Simulation summary

Crystal & System & Theory & Remark & Vacuum potential energy step change from the unmodified surface, relative to the deep-slab potential [eV] \\
\hline
(000-1) face of 4H-SiC with one H on each top C atom, after adsorbing 3.1 HF units per nm² & 0.98 nm² cell & HSE06//r2SCAN+rVV10 & a rebuilt layer, which a real surface needn't reach; on the hexagonally stacked one of this polytype's two terraces; r2SCAN+rVV10 missed its lab check on level shifts & 0.88 \\
initially clean α-Al2O3(1-102) surface with 4.1 O atoms per nm² each replaced by 2 Br & 1.22 nm² cell & r2SCAN+rVV10 & a rebuilt layer, which a real surface needn't reach & 1.66 \\